compound	space group	method	N(E) within ~0.4 eV of EF [states/eV per atom]
orthorhombic Sr4Hg3Ga intermetallic	Pmm2	r²SCAN	0.799
trigonal Ni2TeS6	P-31m	LDA	0.540
hexagonal titanium nitride TiN	P-62m	PBEsol	0.672
ZrTiTe4	P2/m	r²SCAN+D3(BJ)	0.389